According to PBEsol ΔSCF on r2SCAN geometries, a C-for-O substitution neighboring a C-for-O substitution (CO–CO) in monoclinic zirconium oxide (P21/c, #14) (charge -2, on the O site with 4 Zr at 2.15 to 2.27 Å and the O site with 3 Zr at 2.05 to 2.16 Å, atom: C with 1 C at 1.52 Å and 4 Zr at 2.13 to 2.29 Å, part of the defect) (remark: such values missed their lab check; less sure, as charge may have moved towards the hole) has a core-level C 1s binding-energy shift (relative to interstitial C at charge +4) of -9.68 eV.
According to CCSD(T)//PBE0-D3(BJ), the gas-phase reaction HfEtCl3 → HfCl3 + Et (remark: not checked against measurements) has a bond dissociation enthalpy at 298 K of 302.4 kJ/mol.
According to r2SCAN+rVV10, cation–anion codoped Pca2₁ ZrO2 (Sc on 3.12% of cation sites, F on 1.56% of anion sites) (σ = 0, single SQS configuration, Zr31ScO63F) has a mean static permittivity (at fixed strain) of 24.6, a static permittivity along the long axis a (at fixed strain) of 21.1, a static permittivity along b (at fixed strain) of 26.2 and a static permittivity along the polar axis c (at fixed strain) of 26.4.
At the DFT (PBEsol) level, an isolated Co adatom on Rh(111) (remark: the same calculation in r2SCAN+rVV10 missed its lab check on barriers) shows a hopping diffusion barrier in the easiest direction of 0.208 eV.
At the r2SCAN+rVV10 + spin-orbit coupling level, N_O in free-standing monolayer BiOCl (remark: one charge is never the lowest in HSE06 (negative U); such values missed their lab check) shows a transition level above valence band (0/-1) of 0.36 eV, a transition level below conduction band (0/-1) of 2.49 eV and a transition level relative to the vacuum level (0/-1) of -7.38 eV.
According to HISS, near-interfacial V_O in model 2 of an amorphous SiO2/InGaZnO4 bilayer, both layers amorphous (0.5 Å into the amorphous InGaZnO4 from interface 2, total charge +1, reaction: H in the O vacancy → the vacancy + H on a nearby anion) (remark: one path at one site in one model; may include a change elsewhere in the stack; not checked against measurements) has a forward barrier of 1.27 eV, a reverse barrier of 0.50 eV and a reaction energy (final less initial state) of 0.77 eV.
At the ωB97M-V//ωB97X-D3(BJ) level, the gas-phase dissociation In(allyl)Me⁺ → InMe + allyl⁺ (remark: not checked against measurements) shows a dissociation energy at 0 K of 2.64 eV.
According to CCSD(T)//ωB97X-D3(BJ), the gas-phase dissociative electron attachment e⁻ + WH2Cl → WH2 + Cl⁻ (remark: not checked against measurements) has a thermochemical threshold energy at 0 K of 0.89 eV.
According to scalar-relativistic r2SCAN, an isolated Ge⁰–Lu⁰ atom pair (lowest-energy state found, separate α and β spatial orbitals) has an expectation value of S² (1.4 Å apart) of 0.76, an expectation value of S² (1.5 Å apart) of 0.76, an expectation value of S² (1.6 Å apart) of 0.76, an expectation value of S² (1.8 Å apart) of 0.77, an expectation value of S² (2 Å apart) of 0.78 and an expectation value of S² (2.2 Å apart) of 0.93.
According to rev-vdW-DF2, SiCl2F2* on Si-terminated TaSi2(10-12) has a zero-point energy change on adsorption of 0.02 eV, a net Bader charge on the adsorbate of -0.05 e, a work function change on adsorption (one adsorbate per 1.53 nm²) of 0.03 eV and a highest harmonic wavenumber of the adsorbate of 941 cm-1.
According to hybrid DFT (HSE06), a single O2 molecule in an interstitial position in amorphous 1:2 In-Zn oxide (at a site beside a void where it rests at charge 0 as a triplet O2 molecule, with O bonded to Zn at 2.17 Å, Zn at 2.43 Å, and O bonded to no metal) (remark: a learned potential made the glass; not checked against measurements, and a related check on crystals missed; one site in one model) has an effective correlation energy U of 0.88 eV.
At the DFT (r2SCAN) level, the bcc Mo(110) / 7.1 O atoms per nm² / bcc W(110) junction (listed from the bottom up, strained by up to 0.3%, close-packed rows parallel) (remark: an idealized interface) shows a net Bader charge per area of the O of -8.6 e/nm².